First-principles data

PBE run on VInO2S2 (Cmmm, #65), on the lattice of InTaO2S2 finished: N(E) within ~0.2 eV of EF = 0.439 states/eV per atom
LDA run on Hf2FePt3 intermetallic (R-3m, #166) finished: computed band gap = 0.00 eV